DFT results

At the DFT-r2SCAN level, Mg$_{5}$Ag$_{2}$P$_{4}$ (magnesium silver phosphide) (I$\bar{4}$2m) shows a shear modulus of 36 GPa and a modulus of elasticity in tension of 92 GPa.
According to DFT-r2SCAN, intermetallic V$_{2}$MoRe (Fm$\bar{3}$m) has a shear modulus of 118 GPa and a modulus of elasticity in tension of 310 GPa.
At the DFT-r2SCAN level, Al$_{4}$CuBSe$_{8}$ (F$\bar{4}$3m) shows a shear modulus of 32 GPa and a modulus of elasticity in tension of 85 GPa.
At the r²SCAN+rVV10 level, ScGeSe3 (P-31m) shows a shear modulus of 19 GPa and a modulus of elasticity in tension of 48 GPa.